Computed values

PET-OMat-S+D3(BJ) (machine-learned potential) gives Hg2SeTe (space group P-4m2) (+3.6% shear strain between [110] and [001]) (remark: without LO-TO splitting) a top optical phonon of 150 cm-1.